PBEsol predicts that a substitutional lead impurity at the indium site (site 2 of 3) in tetragonal indium sulphide (1 in 16) has a ΔE_sub of 1.3 eV. MACE-MPA-0 (machine-learned potential) gives a substitutional silver impurity at the platinum site in Mo5RuPtAl (Pmm2) (1 in 4) a ΔE_sub of 1.9 eV. PBEsol predicts that Ge substituting for Al (site 2 of 3) in SrGa2Al6 (P4/mmm) (1 in 24) (remark: doubtful) has a ΔE_sub of 0.3 eV. r2SCAN gives a substitutional bromine impurity at the sulfur site in uranium oxysulphide (UOS) (P4/nmm) (1 in 8) a ΔE_sub of 0.4 eV. r2SCAN gives a substitutional cadmium impurity at the copper site (4-fold site) in paramelaconite (Cu4O3) (1 in 16) a ΔE_sub of -0.4 eV. HSE06 gives As substituting for P in Y4PSe2S (P2/m) (1 in 4) a ΔE_sub of 0.4 eV. HSE06 predicts that a substitutional zinc impurity at the aluminum site (site 5 of 5) in In2GaAl5As8 (Pm) (1 in 10) (remark: doubtful: it includes the strain energy of another functional's geometry) has a ΔE_sub of 1.5 eV. r²SCAN+D3(BJ)-ATM gives a substitutional tellurium impurity at the antimony site in chalcopyrite ZnGeSb2 (1 in 16) a ΔE_sub of 0.3 eV. r2SCAN predicts that a substitutional copper impurity at the silver site (site 2 of 4) in AgAl (Fmm2) (1 in 12) has a ΔE_sub of -0.1 eV. HSE06 gives Sn substituting for In (next to 4 As) in In4AlN2As3 (Cm) (1 in 12) a ΔE_sub of 0.3 eV. r2SCAN gives a substitutional arsenic impurity at the copper site in chalcopyrite copper aluminum sulfide (1 in 10) a ΔE_sub of 3.2 eV. vdW-DF2 predicts that a substitutional zirconium impurity at the hafnium site in HfTiNiSi2 (I-4m2) (1 in 5) has a ΔE_sub of -0.4 eV.